r²SCAN run on ThAu2Ge2 [I4/mmm] finished: V/N = 20.4 A^3/atom
r²SCAN run on orthorhombic Cr6Ge6Sc [Amm2, no. 38] finished: magnetic moment per atom = 0.00 Bohr magnetons per atom
r²SCAN+rVV10 run on rhombohedral Ba8PdRh3 [R-3m, no. 166] finished: Ba-5d N(EF) per eV per Ba atom = 0.68, Rh-4d N(EF) per eV per Rh atom = 0.15, Pd-4d N(EF) per eV per Pd atom = 0.045
r²SCAN run on orthorhombic CaMg12Zn5 [Immm, no. 71] finished: L* (CIELAB colour) = 92, CIE a* = 0.00, CIE 1976 b* coordinate = 0.00, chroma C* = 0.00
HSE run on monoclinic AlNa2O6Rh2 [C2/m, no. 12] finished: maximum absolute site-projected moment within Rh spheres = 0.32 μ_B, maximum absolute site-projected moment within O spheres = 0.10 μ_B
r²SCAN run on hexagonal AuCdLa [P-62m, no. 189] finished: width of the hyperbolic region = 0.00 eV, interband ε2 averaged over 800–2500 nm = 33
r²SCAN run on NiGeAs4 [P21/c] finished: volume-normalized absorption cross section of a small nanosphere in water (400–700 nm) = 9.3 μm²/μm³, volume-normalized absorption cross section of a small nanosphere in water (700–1350 nm) = 3.4 μm²/μm³
r²SCAN+U run on rhombohedral Ba2GaO6W [R-3m, no. 166] finished: electron band mass = 11.00 m0
r²SCAN+rVV10 run on CsKSn2O3 [R-3m] finished: density-of-states mass of conduction electrons = 0.72 m0, effective conduction band density of states (300 K) = 1.5e+19 per cm³, energy of the next conduction band above the lowest one = 0.00 eV, effective mass of holes = 0.27 m0, valence-band density-of-states effective mass = 0.26 m0, hole effective density of states (Nv) at room temperature = 3.3e+18 per cm³
r²SCAN+rVV10 run on Tl3Ce2VSe6 [C2/m] finished: density of states at the Fermi level with spin-orbit coupling = 1.05 per eV per atom
r²SCAN run on cubic CGa2V3 [P4132, no. 213] finished: elastic tensor component C11 = 357 GPa, elastic tensor component C12 = 130 GPa, elastic tensor component C44 = 133 GPa
r²SCAN run on orthorhombic CuNi [Pnma, no. 62] finished: average spin moment per Ni atom including induced moments = 0.51 μ_B